With PET-OMat-S (machine-learned potential), we obtain for ZrCo<sub>6</sub>Ge<sub>4</sub>Si<sub>2</sub> (space group P-6m2) (+3% biaxial strain in the (0001) plane, other dimensions held) an elastic strain energy of 25.92 meV per atom and a direction-averaged in-plane stress σ<sub>ip</sub> (positive for tension) of 9.927 GPa.
With PET-OMat-S (machine-learned potential), we obtain for Ta<sub>3</sub>Nb<sub>2</sub>VAs<sub>3</sub>P<sub>3</sub> (space group C2) (+1.5% uniaxial strain along [001]) an elastic strain energy of 3.370 meV per atom and an applied uniaxial stress (σ > 0 for tension) of 4.109 GPa.
Calculations on tetragonal SrTiO3 (space group I4/mcm) (+1.5% biaxial strain in the (110) plane, other dimensions held) with r2SCAN yield an elastic strain energy of 6.752 meV per atom and a direction-averaged in-plane stress σ<sub>ip</sub> (positive for tension) of 6.255 GPa.
Calculations on ordered PbGe<sub>0.75</sub>Sn<sub>0.25</sub> (space group Cmm2) (+3% biaxial strain in the (100) plane) with PET-OMat-S (machine-learned potential) (remark: doubtful: it relaxed to a cell whose proportions differ from the given one's by over 8%) yield an elastic strain energy of 9.788 meV per atom and a direction-averaged in-plane stress σ<sub>ip</sub> (positive for tension) of 1.451 GPa.